Simulation summary

Compound  System  Functional  Remark  Defect formation energy [eV]
Sb2AsS2  neutral As vacancy in a sheet, 30-atom cell, from the pure elements  HSE06  doubtful: it includes the strain energy of another functional's geometry  1.66